[HSE06] interstitial-type H defect near the boundary of non-crystalline HfO₂ on non-crystalline InGaZn₄O₇, 3.4 Å into the amorphous InGaZn4O7 from interface 1, bonded to 1 O at charge +1, bonded to 2 Zn at charge -1 (remark: one site in one model; shallow levels aren't counted): charge state stable throughout the band gap of amorphous InGaZn₄O₇ = 1 e